Formula & Symmetry & Case & Functional & Result & observed \\
\hline
LaBiSe$_3$ & Cmcm, no. 63 & - & r2SCAN+rVV10 & phonon thermal conductivity κ$_{ph}$ in the direction where it is highest, from the Boltzmann equation with r2SCAN at 300 K 1.57 W m⁻¹ K⁻¹ & - \\
Th$_2$N$_2$Te & I4/mmm, no. 139 & - & r2SCAN meta-GGA & phonon thermal conductivity κ$_{ph}$ in the direction where it is highest, from the Boltzmann equation with r2SCAN at 300 K 14.49 W m⁻¹ K⁻¹ & - \\
Ba4SrO5 & R-3m & temperature: 300 & r2SCAN meta-GGA & phonon thermal conductivity κ$_{ph}$ in the direction where it is highest, from the Boltzmann equation with r2SCAN at 300 K 2.59 W m⁻¹ K⁻¹; isotopically pure average lattice thermal conductivity at 300 K (r2SCAN, BTE) 2.56 W m⁻¹ K⁻¹; four-phonon (4ph) share of scattering among the phonons responsible for heat transport at 300 K from the Peierls–Boltzmann equation in r2SCAN 15.8 %; Λ at κ$_{cum}$/κ$_L$ = 0.5 (r2SCAN phonon BTE, 300 K) 4.5 nm; lattice contribution to the thermal conductivity along a at 300 K (Boltzmann transport, r2SCAN functional) 2.59 W m⁻¹ K⁻¹; κ$_L$ along b at 300 K (r2SCAN, phonon BTE) 2.59 W m⁻¹ K⁻¹ & - \\
Ba3BiN & P63/mmc & - & r2SCAN meta-GGA & phonon thermal conductivity κ$_{ph}$ in the direction where it is highest, from the Boltzmann equation with r2SCAN at 300 K 2.36 W m⁻¹ K⁻¹ & - \\
Ge2SeS & Pmc21 & - & r2SCAN+rVV10 & phonon thermal conductivity κ$_{ph}$ in the direction where it is highest, from the Boltzmann equation with r2SCAN at 300 K 9.52 W m⁻¹ K⁻¹ & - \\
Cu$_2$MgSnTe$_4$ & I-42m, no. 121 & - & r2SCAN meta-GGA & phonon thermal conductivity κ$_{ph}$ in the direction where it is highest, from the Boltzmann equation with r2SCAN at 300 K 6.44 W m⁻¹ K⁻¹ & - \\
CuInSnS$_4$ thiospinel & Imma, no. 74 & - & r2SCAN+rVV10 & phonon thermal conductivity κ$_{ph}$ in the direction where it is highest, from the Boltzmann equation with r2SCAN at 300 K 5.47 W m⁻¹ K⁻¹ & - \\
Al$_6$C$_3$N$_2$ & R-3m, no. 166 & temperature: 300, grain: 20 & r2SCAN meta-GGA & phonon thermal conductivity κ$_{ph}$ in the direction where it is highest, from the Boltzmann equation with r2SCAN at 300 K 25.17 W m⁻¹ K⁻¹; isotopically pure average lattice thermal conductivity at 300 K (r2SCAN, BTE) 24.25 W m⁻¹ K⁻¹; four-phonon (4ph) share of scattering among the phonons responsible for heat transport at 300 K from the Peierls–Boltzmann equation in r2SCAN 6.9 %; Λ at κ$_{cum}$/κ$_L$ = 0.5 (r2SCAN phonon BTE, 300 K) 36.3 nm; lattice contribution to the thermal conductivity along a at 300 K (Boltzmann transport, r2SCAN functional) 25.17 W m⁻¹ K⁻¹; κ$_L$ along b at 300 K (r2SCAN, phonon BTE) 25.17 W m⁻¹ K⁻¹ & - \\
Cu$_2$SiS$_3$ & Cmc2$_1$, no. 36 & - & r2SCAN meta-GGA & phonon thermal conductivity κ$_{ph}$ in the direction where it is highest, from the Boltzmann equation with r2SCAN at 300 K 6.30 W m⁻¹ K⁻¹ & - \\
Sr$_3$P$_4$ & Fdd2, no. 43 & - & r2SCAN meta-GGA & phonon thermal conductivity κ$_{ph}$ in the direction where it is highest, from the Boltzmann equation with r2SCAN at 300 K 2.58 W m⁻¹ K⁻¹ & - \\
zinc-blende CdS & F-43m & temperature: 300 & r2SCAN+rVV10 & phonon thermal conductivity κ$_{ph}$ in the direction where it is highest, from the Boltzmann equation with r2SCAN at 300 K 12.69 W m⁻¹ K⁻¹; isotopically pure average lattice thermal conductivity at 300 K (r2SCAN, BTE) 13.35 W m⁻¹ K⁻¹; four-phonon (4ph) share of scattering among the phonons responsible for heat transport at 300 K from the Peierls–Boltzmann equation in r2SCAN 36.0 %; Λ at κ$_{cum}$/κ$_L$ = 0.5 (r2SCAN phonon BTE, 300 K) 132.2 nm; lattice contribution to the thermal conductivity along a at 300 K (Boltzmann transport, r2SCAN functional) 12.69 W m⁻¹ K⁻¹; κ$_L$ along b at 300 K (r2SCAN, phonon BTE) 12.69 W m⁻¹ K⁻¹ & CdS (greenockite, P63mc): thermal conductivity = 14 W/(m K) (in the basal plane) \\
Ac$_3$AlSe$_6$ & Cmc2$_1$, no. 36 & - & r2SCAN+rVV10 & phonon thermal conductivity κ$_{ph}$ in the direction where it is highest, from the Boltzmann equation with r2SCAN at 300 K 2.04 W m⁻¹ K⁻¹ & - \\
Ca3VN3 & Cmcm & - & r2SCAN meta-GGA & phonon thermal conductivity κ$_{ph}$ in the direction where it is highest, from the Boltzmann equation with r2SCAN at 300 K 9.83 W m⁻¹ K⁻¹ & - \\
β-Sr$_2$SiO$_4$ & - & - & r2SCAN meta-GGA & phonon thermal conductivity κ$_{ph}$ in the direction where it is highest, from the Boltzmann equation with r2SCAN at 300 K 2.28 W m⁻¹ K⁻¹ & - \\
Al$_4$SiC$_4$ & Pnma, no. 62 & temperature: 300 & r2SCAN meta-GGA & phonon thermal conductivity κ$_{ph}$ in the direction where it is highest, from the Boltzmann equation with r2SCAN at 300 K 18.74 W m⁻¹ K⁻¹; isotopically pure average lattice thermal conductivity at 300 K (r2SCAN, BTE) 17.89 W m⁻¹ K⁻¹; four-phonon (4ph) share of scattering among the phonons responsible for heat transport at 300 K from the Peierls–Boltzmann equation in r2SCAN 5.0 %; Λ at κ$_{cum}$/κ$_L$ = 0.5 (r2SCAN phonon BTE, 300 K) 62.8 nm; lattice contribution to the thermal conductivity along a at 300 K (Boltzmann transport, r2SCAN functional) 18.01 W m⁻¹ K⁻¹; κ$_L$ along b at 300 K (r2SCAN, phonon BTE) 18.74 W m⁻¹ K⁻¹ & - \\
Mg$_3$MoN$_4$ & Pmn2$_1$, no. 31 & - & r2SCAN meta-GGA & phonon thermal conductivity κ$_{ph}$ in the direction where it is highest, from the Boltzmann equation with r2SCAN at 300 K 43.06 W m⁻¹ K⁻¹ & - \\